Simulation summary

Q: What does DFT (r2SCAN) give for the (001) surface of ZrAg4 in Immm (7.3 Å film)?
A: The work function φ is 3.36 eV.

Q: What does WC give for strontium vanadium oxide (SrV2O6) in C2/m?
A: The theoretical minimum direct band gap is 2.665 eV.